DFT results

Crystal; Symmetry; Functional; Magnitude of the Ce spin magnetic moment with spin-orbit coupling, excluding Pr 4f moments [Bohr magnetons]; net spin magnetization excluding the 4f moments of praseodymium (SOC included) [μB per formula unit]
CePrSbO2; I4mm; DFT (r2SCAN); 0.58; 0.06